Calculated properties

[PBEsol on r2SCAN geometries] Zr on Ti's site in amorphous Ru50Ti50, mean over sites (remark: the same calculation in r2SCAN missed its lab check; a learned potential made the glass; some hops don't start from their lowest state; only 1 site gave a value; sites were chosen for an easy hop of the host's atom): Ea(vacancy hop) − Ea(Ti self-hop), from barrier difference minus vacancy binding = -0.59 eV
[r2SCAN on HSE06 geometries] wurtzite aluminum nitride, nearest-neighbor Sc_Al–Ge_Al pair, charge 0, spin 1/2, about C1 symmetry, nucleus: Al with 4 N at 1.88 to 1.90 Å, 5.23 Å from the atom with the most spin (remark: this charge is never the stable one): ²⁷Al CQ = 1.78 MHz, ∫(ρ↑ − ρ↓) dV over the atom's Voronoi cell = 0.005 electrons
[rev-vdW-DF2] Zr adsorbed on free-standing single-layer 2H-MoSe2 (remark: the same atoms are lower as another defect; not checked against measurements): ΔHf for q = 0 with hcp Zr as the reservoir = 3.75 eV
[HISS] H_i in a-Sn-Zn-O (Sn:Zn = 1:2) (remark: a learned potential made the glass; not checked against measurements): σ of the lowest one-hop proton barrier to another O over sites, charge +1 = 0.39 eV
[LDA] rock salt AlN with B on 8.33% of the cation sites and La on 8.33% of the cation sites, stress-free, one quasi-random Al40B4La4N48 cell (remark: the same calculation in r2SCAN+rVV10 missed its lab check): relative energy (wurtzite phase = 0) = 333.0 meV per formula unit
[HSE06 on r2SCAN+rVV10 geometries] tetragonal (P42/nmc) phase of ZrO2 doped with Ga on 6.25% of cation sites, with 1.56% of the O sites vacant for charge compensation, clamped to the polar phase's (001) plane at -1% biaxial strain, in its own lowest orientation, one quasi-random Zr30Ga2O63 cell (remark: the same calculation in r2SCAN+rVV10 missed its lab check): ΔE vs. polar Pca21 film = -0.9 meV per formula unit
[RPBE//r2SCAN+rVV10] Ir(100) + 10.2 Br/nm² (adsorbed on the bare surface), 1.18 nm² cell (remark: r2SCAN+rVV10 missed its lab check on level shifts): WF = 5.01 eV, change in surface work function compared with the surface before modification = -0.39 eV
[HSE] interstitial O near the interface of amorphous HfO2 on amorphous InGa3Zn2O8, 1.0 Å into the amorphous InGa3Zn2O8 from interface 2, bonded to 1 Hf + 1 In + 2 O at charge +2, bonded to 2 Hf + 1 In at charge -2, Fermi level at the VBM of amorphous InGa3Zn2O8, against O2 molecules (remark: one site in one model; not checked against measurements): E_f (q = +1) = -0.49 eV, E_f (q = 0) = 0.55 eV
[binary-encounter-Bethe (BEB) theory on G0W0 levels//ωB97X-D3(BJ)] gaseous VO(OMe)3, name: trimethoxooxovanadium (remark: not checked against measurements): total electron-impact ionization cross section at 12 eV = 0.389 Å², total electron-impact ionization cross section at 15 eV = 1.99 Å², total electron-impact ionization cross section at 20 eV = 5.95 Å², total electron-impact ionization cross section at 30 eV = 12.0 Å², total electron-impact ionization cross section at 50 eV = 17.6 Å², total electron-impact ionization cross section at 70 eV = 19.3 Å²
[PBE0-D3(BJ)//ωB97X-D3(BJ)] product-side complex of the vapor-phase ligand exchange InCl3 + Al(N(CH3)2)3 → In(N(CH3)2)Cl2 + Al(N(CH3)2)2Cl, singlet (remark: not checked against measurements): relative enthalpy at 298 K (vs. separated reactants) = -242.0 kJ mol⁻¹
[HISS] hydrogen interstitial (H_i) in a-In-Sn-Zn-O with In:Sn:Zn = 4:1:1, 150-atom sample no. 6 (remark: a learned potential made the glass; the activation energy is too high, to judge by measurements on In-Ga-Zn oxides): Em (long-range, from the deepest site), q = +1 = 1.72 eV
[optB88-vdW//rev-vdW-DF2] breakdown of CH2CH already adsorbed on Al/Ru-terminated RuAl(110) into CH2* and CH* (remark: not checked against measurements): energy change of the surface reaction, each species adsorbed on its own = -0.13 eV
[r2SCAN molecular dynamics] F-modified a-HfO2 (O → 2 F, 2.5 per nm²), initially bare, recoil ejection of HfF from the surface, kick along the outward normal to the group HfF as a whole with ligands that it shared with its neighbours, which has 3 Hf-O, 3 Hf-F and 1 F-Hf bonds to the surface and whose Hf lies 2.83 Å below the highest atom, 1.19 nm² cell at 0 K, one trajectory after a recoil of 17.96 eV, the departing fragment being the kicked atoms with any ligands that hung on them, less any that have broken away (remark: may be off, as the trajectory didn't conserve energy well; a learned potential made the glass): fragment rise at 151.44 fs = 3.53 angstrom, fragment rise at 198.04 fs = 4.02 angstrom, fragment rise at 262.64 fs = 4.51 angstrom, fragment rise at 310.01 fs = 5.02 angstrom, fragment rise at 361.48 fs = 5.51 angstrom
[harmonic transition-state theory on r2SCAN+rVV10//rev-vdW-DF2] reaction Ni(CH3NC(CH3)NCH2)(Me-amd)* → Ni(Me-amd)* + CH3NC(CH3)NCH2* on Al-terminated Ni2Al3(10-11), Me-amd: N,N'-dimethylacetamidinate (remark: the same calculation in rev-vdW-DF2 missed its lab check on barriers): base-10 logarithm of the forward reaction rate constant in s⁻¹ at 200 °C = 3.5, base-10 logarithm of the forward reaction rate constant in s⁻¹ at 300 °C = 5.3, base-10 logarithm of the forward reaction rate constant in s⁻¹ at 400 °C = 6.6, log₁₀(k_−1/s⁻¹), reverse step, per site with θ = 1 for each reacting adsorbate, T = 300 °C = -1.3
[r2SCAN-D4/SMD//B3LYP-D4] aqueous In(OH)F(H2O)-NHIn(OH)2(H2O) + HCl reaction (In–N cleavage, InN cluster model), 3 further explicit waters, etchant at 1 mol/L, its parts already together, a path on which the metal first binds the new group (remark: this method missed its lab check; includes the metal's uptake of water; the metal may hold too few waters; forms with a further bridge, which can be much lower, were left out): Gibbs free energy of association of the separated reactants into the reactant complex at 25 °C = -95.4 kJ mol⁻¹, Gibbs free energy change from the separated reactants to the bond-intact intermediate bearing a new non-water ligand on the metal center at 25 °C = -114.6 kJ mol⁻¹, ΔG(TS2, In–N cleavage + H transfer) vs. separated reactants at 25 °C = -55.7 kJ mol⁻¹, ΔG(separated reactants → product complex) at 25 °C = -127.5 kJ mol⁻¹
[ωB97M-V//ωB97X-D3(BJ)] gas-phase dissociation Zr(OMe)4(PH3)⁺ (in loosely held pieces) → Zr(OMe)3(PH3) + OCH3⁺ (rearranged) (remark: not checked against measurements): 0 K dissociation energy = 4.33 eV
[r²SCAN] a-In–Ga–Zn–O with cation ratio In:Ga:Zn = 3:2:1, O atom (bonded to 1 In and 2 Ga; 2.77 Å from the defect) at an O vacancy (charge 0; the missing O was bonded to 2 In and 1 Ga; nearest metals In at 1.7 Å, In at 1.9 Å, Ga at 2.6 Å, Ga at 3.1 Å and Ga at 3.4 Å) (remark: not checked against measurements; a learned potential made the glass; with the core hole its sign may differ): initial-state O 1s core-level binding energy shift relative to the O average in the defect-free film = 0.56 eV, O 1s binding energy shift without final-state effects, relative to the same atom in the absence of the defect = 0.03 eV
[r²SCAN] amorphous In-Ga-Zn oxide (In:Ga:Zn = 2:3:1), Zn atom (bonded to 4 O; 3.44 Å from the defect) at an O vacancy holding two H (charge 0; as two H on metals; the missing O was bonded to 2 In and 1 Ga; nearest metals Ga at 1.8 Å, In at 2.1 Å, In at 2.5 Å, Ga at 3.0 Å and Zn at 3.0 Å) (remark: such values missed their lab check; a learned potential made the glass): ⁶⁷Zn quadrupole coupling C_Q (eQV_zz/h) = 6.6 MHz, electric-field-gradient (EFG) asymmetry η = 0.62
[HSE06 on r2SCAN geometries] Si3Ge (P-4m2) with Tl on 2.08% of the Si sites (7.5×10²⁰ cm⁻³), ordered alloy, periodic array of neutral dopants, site beside 2 Si and 2 Ge, at the undoped r2SCAN lattice, site symmetry mm2, no spin-orbit coupling (remark: this method missed its lab check; another form is close in energy, and other methods may prefer it): optical (conductivity) effective mass of holes in the c direction (undoped host, RBA, same carrier density) = 0.347 m_0, m*_opt ⊥ c (rigid-band model of the undoped host at the same hole density) = 0.349 m_0
[rev-vdW-DF2] adsorbed NbCl5 on the Si-terminated (10-12) surface of NbSi2 at a preadsorbed Si coverage of 13.7 atoms nm⁻², 1.53 nm² cell (remark: a ligand has nearly left the adsorbed molecule; the layer has a lower arrangement that the search missed): nearest-neighbour Nb_ads–Si_surf distance = 2.72 angstrom, nearest-neighbour Cl_ads–Si_surf distance = 2.21 angstrom, maximum Nb-Cl bond length within the adsorbate = 2.93 angstrom
[harmonic transition-state theory on rev-vdW-DF2] reaction EtCpH* → (EtCp)* + H* on Si-terminated NiSi2(111) precovered with 13.0 Si per nm², 1.15 nm² cell, EtCpH: 1-ethylcyclopentadiene (remark: this method missed its lab check on clean surfaces' barriers; the barrier may be too high, as the path starts above the reactants' lowest state; the surface itself rearranges): log10 of the reactive sticking coefficient at 300 °C = -2.0
[r²SCAN] θ-alumina [C2/m], Fe–vacancy pair moving on the Al sublattice, path: the lowest for long-range travel along one line, charge -3 (remark: a rival form or path lies close; the supercell may bias an open shell's anisotropy; not checked against measurements): lowest principal component of the activation elastic dipole tensor, transition state minus the orientation average of the ground state (positive if the crystal expands) = -12.6 eV, ΔP2 (ΔP1 ≤ ΔP2 ≤ ΔP3), principal values of the saddle-point elastic dipole minus the orientation-averaged ground-state dipole, positive = expansive = 0.0 eV, max. principal value of the migration dipole tensor, transition state minus orientational average of the ground state (> 0 for expansion) = 2.6 eV
[GGA-PBEsol] amorphous InGaZnO4 with 6.9 OH per nm², band of the Ga-O stretch of OH bonded to Ga (2 modes per cell) at the reacting site after the step O-GaMe2* + H2O → O-GaMe(OH)* + CH4 (earlier: GaMe3 binds at O-H and loses Me as CH4), 1.2 nm² cell (remark: one small patch, and a learned potential made the glass; the product may have lower forms): mean bond length ⟨r⟩ of the stretching bonds = 1.823 angstrom
[TASK] an O vacancy with added H near the interface of amorphous Hf0.5Zr0.5O2 on amorphous SiO2, 1.2 Å into the amorphous Hf0.5Zr0.5O2 from interface 1 (remark: one site in one model; a metastable level in HSE06; the passivant doesn't stay bonded at the defect; the same calculation in HSE06 missed its lab check): Fermi level above the amorphous Hf0.5Zr0.5O2 VBM at which charge states +2 and +1 have equal formation energy = 0.96 eV
[r²SCAN] α-quartz germanium dioxide [P3121], nearest-neighbor Si_Ge–Al_Ge pair, charge -1, C1 symmetry, local vibrational mode: the 6th highest of 11, in a phonon gap (remark: may lie within the host's longitudinal optical band): kinetic energy distribution (KED) fraction for the more weakly contributing of 2 O atoms located 1.75 Å from the defect Al = 0.03, fraction of the mode's kinetic energy on one O atom 1.59 Å from the defect Si atom = 0.02, vibration angle of the defect's Si atom with respect to the c-axis = 81 deg
[r2SCAN+rVV10 on r2SCAN geometries] PdSi [Pnma], cleavage on the (101) plane, MnP-type structure, axes b < a < c, cut between atomic planes 0.85 Å apart, with Si outermost on both sides (remark: not checked against measurements): ideal work of separation to form two surfaces relaxed with (1×1) periodicity = 3.20 J/m^2, unrelaxed work of separation (both surfaces combined) = 3.78 J/m^2, maximum traction under rigid separation (estimated at the r2SCAN peak-traction opening) = 26.0 GPa
[rev-vdW-DF2] solid C10H30O11Si8 (SMILES C[Si]1(C)O[Si]2(C)O[Si]3(C)O[Si](C)(C)O[Si]4(C)O[Si](C)(O2)O[Si](C)(O1)O[Si](C)(O3)O4), molecular crystal, space group Pnna, 8 formula units per primitive cell (remark: this method missed its lab check on differences between like compounds; this functional's sublimation energies depend on the pseudopotentials): energy of sublimation in the static-lattice approximation = 153.9 kJ mol⁻¹, estimated sublimation enthalpy ΔH_sub at 298 K (static ΔE_sub − 2RT) = 148.9 kJ mol⁻¹, intermolecular cohesive energy (molecules fixed in their crystal conformation) = 159.5 kJ mol⁻¹, ΔE_intra (crystal conformation → relaxed gas-phase conformation) = -5.6 kJ mol⁻¹
[r2SCAN+rVV10] selenium-substituted monoclinic Hf0.5Zr0.5O2, space group P21/c, with Se on 6.25% of anion sites, stress-free, one quasi-random Hf16Zr16O60Se4 cell: average QTAIM atomic charge of Hf = 2.71 e, average QTAIM atomic charge of Zr = 2.61 e, average QTAIM atomic charge of O = -1.35 e, average QTAIM atomic charge of Se = -1.04 e
[binary-encounter-Bethe (BEB) theory on G0W0 levels//ωB97X-D3(BJ)] gaseous InHCl, name: chlorohydridoindium (remark: not checked against measurements): electron energy at the peak of the ionisation cross section = 68 eV
[r2SCAN on r2SCAN+rVV10 geometries] α-quartz SiO2(10-10) with 7.6 vicinal ≡Si-OH per nm², surface O atom (bonded to H and Si, and to Al of the adsorbate; donating an H bond to O; level with the adsorbate-free surface's top heavy atom) beside the adsorbed product of the step O-H* + AlMe3 → O-AlMe2* + CH4, coverage 0.76 per nm² (remark: the product may have lower forms): atoms-in-molecules (AIM) charge on O in the ground state = -1.57 e, Q_Bader of O (final state, incl. core-hole charge) = -0.92 e
[ωB97M-V/SMD//B3LYP-D4] third transition state in the aqueous oxidation of the Ge-Si bond of Ge(OSiH3)(SiH3)2-SiH3 (a cluster model of SiGe under its native oxide) by H2O2, 3 further explicit waters, etchant at 1 mol/L, multistep oxidation; at this point: Ge-O forms, O-O breaks and 2 H transfers: Ge-Si WBO (bond to leaving group) = 0.19
[GGA-PBEsol] ruthenium [P63/mmc], randomly distributed substitutional V on Ru sites, 12.0 per 100 lattice sites: shortest V–V distance = 2.66 angstrom, d_min(V–Ru) = 2.53 angstrom, shortest Ru–Ru distance = 2.58 angstrom